{"formula": "clean Si(100)-p(2×2) with buckled dimers vs. amorphous SiO2 with 4.1 OH/nm²", "case": "initial uptake of SiH3Cl with no inhibitor, precursor pressure of 10 Pa", "xc": "transition-state theory on HSE06-D3(BJ)//r2SCAN+rVV10 (no better than guessing on published processes)", "remark": "r2SCAN+rVV10 missed its lab check on sticking probabilities; first steps on ideal surfaces, not a film's selectivity; one patch of a glass that a learned potential made; the slab has a lower form; this approach missed its lab check on selectivity", "log10 of the uptake rate on bare Si over that on SiO2 (400 °C)": 7.1, "log10 of the uptake rate on bare Si over that on SiO2 (500 °C)": 6.3, "log10 of the uptake rate on bare Si over that on SiO2 (600 °C)": 5.0}